First-principles data

| Compound | Space group | Functional | Remark | Logarithmic derivative of the magnetic moment with respect to volume | Bulk modulus B [GPa] |
|---|---|---|---|---|---|
| Al2CrV5 | I4/mmm, #139 | r2SCAN meta-GGA | - | 3.82 | 155 |
| Mn23Ho6 | Fm-3m, #225 | r2SCAN meta-GGA | 4f moments left out | 0.63 | 69.0 |
| RhNi8V2 | C2/m, #12 | r2SCAN meta-GGA | - | 4.25 | 228 |
| FeAlIrO6 | P-31c | r2SCAN+U | - | 0.30 | 190 |
| 6H-perovskite Ir2LuBa3O9 | - | r2SCAN meta-GGA | - | 1.19 | 137 |
| OsCeSi3 | I4mm, #107 | r2SCAN meta-GGA | - | 2.96 | 120 |
| InNi4 | I4/m, #87 | r2SCAN meta-GGA | - | 2.81 | 168 |
| Mn3MoW2B4 | Amm2, #38 | r2SCAN meta-GGA | - | 2.01 | 263 |